Calculated properties

Task: estimate the transition-state theory on optB88-vdW//r2SCAN+rVV10 result for the reaction MoCl5 → MoCl4* + Cl* at a full inhibitor layer of methanethiol (bound by MeSH → CH3S* + ½ H2; 6.2 per nm²), less one molecule per cell, on clean TiN(100) (1.78 nm² cell, gas at 10 Pa) (remark: not checked against measurements; from a constrained structure, not a true saddle; other bonds change too; the rate leaves out the wait in a deeper state, so may be far too fast; the top may be a constrained point on the way into the layer; with estimated vibrations).
Answer: base-10 logarithm of the reverse rate coefficient in s⁻¹ at 400 °C 7.3